Simulation summary

r2SCAN+rVV10 run on adsorbed N2 on bare Cu(100), not dissociated, surface concentration 0.99E14 cm-2 finished: E_def(surface) = 0.05 eV, adsorbate strain energy (distortion/interaction analysis) = 0.01 eV, adsorbate-surface interaction energy relative to the deformed fragments = -0.33 eV, ΔEc,nl on adsorption (nonlocal dispersion term) = -0.13 eV, ΔE_ZPE on adsorption = 0.03 eV, ω_max of the adsorbate (harmonic) = 2293 1/cm
ωB97M-V//ωB97X-D3(BJ) run on the gas-phase dissociative electron attachment e⁻ + SiMe3(hfac) → SiMe3⁻ + hfac, hfac: hexafluoroacetylacetonato (remark: not checked against measurements) finished: thermodynamic threshold (T = 0 K) = 3.79 eV
harmonic transition-state theory on rev-vdW-DF2 run on Ru(dmbd)(CO)3(ads) → Ru(CH3C(CH)C(CH2)CH3)(CO)3(ads) + H(ads) on Ru(10-15) bearing 5.9 CO per square nanometre, 1.69 nm² cell, dmbd: 2,3-dimethylbutadiene (remark: this method missed its lab check on clean surfaces' barriers; may be too fast, as any rise to the separated fragments isn't counted) finished: log10 of the forward rate constant in s⁻¹ at 200 °C = 7.1, log10 of the forward rate constant in s⁻¹ at 300 °C = 8.3, log10 of the forward rate constant in s⁻¹ at 400 °C = 9.1
rev-vdW-DF2 run on Pd in place of one Al atom 5.4 Å below the Al-terminated Al3Ti(110) surface finished: signed vertical distance of Pd above the clean slab's top atoms = -5.37 Å, Pd off-centering distance = 0.02 Å, shortest Pd–Al distance = 2.66 Å, shortest Pd–Ti distance = 2.88 Å, Bader charge on Pd = -1.94 e, greatest distance moved by a host atom = 0.09 Å
r2SCAN+rVV10 run on otherwise H-covered Si(110), band of the bend of SiH bonded to three Si (4 modes per cell) beside the reacting site before the step PH3(g) → PH2* + H* (at two bonded surface atoms (bare Si and bare Si)), 1.3 nm² cell (remark: not checked against measurements) finished: integrated IR absorption intensity per cell, polarised along the surface normal = 2.4 km/mol
HISS run on Si substituting for Ga near the a-Al2O3/a-InGa3Zn2O8 interface, 0.3 Å into the amorphous InGa3Zn2O8 from interface 1, at a site bonded to 4 O, Fermi level at the VBM of amorphous InGa3Zn2O8, against Si and α-Ga (remark: one site in one model; a hybrid's energy for a metal is a doubtful reference; not checked against measurements) finished: formation energy, charge state +1 = -5.68 eV
PBE0-D3(BJ)//ωB97X-D3(BJ) run on reactant complex of the gas-phase ligand exchange SiH2(CH2CH3)(N(CH3)2) + Zn(C2H5)2 → SiH(CH2CH3)2(N(CH3)2) + ZnH(C2H5), calculated as a singlet (remark: not checked against measurements) finished: enthalpy change from the free reactants at 298 K = -27.3 kJ mol⁻¹
LAK on r2SCAN geometries run on amorphous ternary oxide containing indium and gallium in a mole ratio of 2 to 1, O atom (bonded to 3 In; 3.76 Å from the defect) at an O vacancy (charge +2; the missing O was bonded to 2 In and 1 Ga; nearest metals Ga at 2.0 Å, In at 2.3 Å, In at 2.6 Å, Ga at 2.9 Å and Ga at 3.7 Å) (remark: such values missed their lab check; a learned potential made the glass) finished: nuclear quadrupole coupling constant C_Q of ¹⁷O = 5.84 MHz
r2SCAN+rVV10 with PBEsol's Born charges and ε∞ run on Zn-alloyed CaTiO3 perovskite with 1 Zn on the Ca sublattice per 8 formula units, no residual stress, S.G. Pm, a ≤ b ≤ c in the pseudocubic frame, single domain at 0 K under constant strain (remark: this method missed its lab check; the perovskite cell's tilts and polarity may come from its cation order; the cell is polar, so this may be a frozen ferroelectric's response; r2SCAN+rVV10 overestimates undoped CaTiO3's permittivity) finished: orientationally averaged static dielectric constant = 85.9, static k-value in the a direction = 115, static κ along the b axis = 104, static k value in the c direction = 38.8
PBEsol ΔSCF on r2SCAN+rVV10 geometries run on amorphous SiO2 terminated with 2.1 OSiMe3 and 2.1 OH per nm², O atom (in C2HF3O2; bonded to C, and to Si of the surface) of reacted CF3COOH (turned into C3H4F3O2 (with CH3 from the slab, on Si)), surface concentration Γ = 0.69 nm⁻² (remark: its lab check passed, but had no case like this; one small patch, and a learned potential made the glass; the surface is metastable, as it has a lower form; other products may be lower) finished: O 1s binding energy (referenced to the vacuum level of the adsorbate-free surface, calibrated to one measured line) = 537.09 eV, O 1s CLS relative to the substrate component = -0.46 eV
r2SCAN run on Cu2O (Pn-3m), N on O's site next to Zn on Cu's site, charge 0, C3v symmetry finished: interatomic distance d_N–Cu from the defect N, averaged over 3 adjacent Cu atoms = 1.816 Å, total magnetic moment (spin contribution) = 0 Bohr magnetons
r2SCAN on HSE06 geometries run on beta-Si3N4, silicon on the nitrogen site complexed with an oxygen dopant on a nitrogen site, charge -1, spin 1/2, on the N site with 3 Si at a mean 1.74 Å and the N site with 3 Si at a mean 1.74 Å, about C1 symmetry, nucleus: Si with 3 N at 1.74 to 1.78 Å and 1 Si at 2.19 Å, 4.72 Å from the atom with the most spin (remark: the isotropic part lacks core polarization) finished: isotropic ²⁹Si hyperfine parameter A_iso = -253 MHz, ²⁹Si dipolar hyperfine coupling T (A∥ = a_iso + 2T) = -16.0 MHz
r2SCAN run on amorphous ternary oxide containing gallium and zinc in a mole ratio of 1 to 1, O atom (bonded to 1 Ga and 3 Zn; 3.28 Å from the defect) at interstitial H (charge -1; as a hydroxyl; nearest metals Zn at 2.5 Å, Ga at 2.5 Å, Zn at 2.5 Å, Ga at 2.6 Å and Ga at 3.0 Å) (remark: not checked against measurements; a learned potential made the glass; metals trap two of the electrons; includes a lasting rearrangement of the glass; without the cell's charged background, about 0.2 eV higher per unit of positive charge; with the core hole its sign may differ) finished: initial-state O 1s core-level binding energy shift relative to the O average in the defect-free film = 0.47 eV, defect-induced initial-state shift in the O 1s binding energy of the same atom = 0.08 eV
r2SCAN ΔSCF on HSE06 geometries run on SiO2/GaN(1-100), Si atom (bonded to 3 O at 1.59 to 1.71 Å and 1 N at 1.73 Å; 3.1 Å from the defect's centre; 0.9 Å into the amorphous SiO2 from the interface) at a Ga dangling bond (backed by three N) with added H (charge +2; 0.3 Å into the amorphous SiO2 from the interface) in a stack (remark: atoms' shifts narrowly missed their lab check; one small model of the interface; the passivant doesn't stay bonded at the defect; a bond of the stack has broken; the defect has rebonded away from its first site; the frozen core made Si's shifts 12% too large in test molecules) finished: silicon 2p binding energy minus its average over the interior of the amorphous SiO2 lacking the defect = 1.29 eV
PBEsol on r2SCAN geometries run on HfO2, primary O recoil, monoclinic baddeleyite, a < b < c, β = 99°, bonded to 4 Hf, 192-atom supercell at 0 K, recoil about 3° off a bond axis, pointing away from that neighbour, 43° from pointing at a bonded neighbour, 129° from the c axis, impact parameter 0.9 Å to the O atom 3.7 Å ahead, single trajectory at 35.7 eV recoil energy (remark: not checked against measurements) finished: maximum potential energy along the trajectory relative to the perfect crystal = 24.92 eV
LAK on r2SCAN geometries run on amorphous 2:3:1 indium-gallium-zinc oxide, Zn atom (bonded to 4 O; 2.68 Å from the defect) at interstitial H (charge -1; as H on metal; nearest metals In at 1.7 Å, Zn at 2.7 Å, Zn at 2.9 Å, Ga at 3.3 Å and Ga at 3.8 Å) (remark: such values missed their lab check; a learned potential made the glass; usually not the lowest form at this charge; includes a lasting rearrangement of the glass) finished: C_Q (e²qQ/h) of ⁶⁷Zn = -17.0 MHz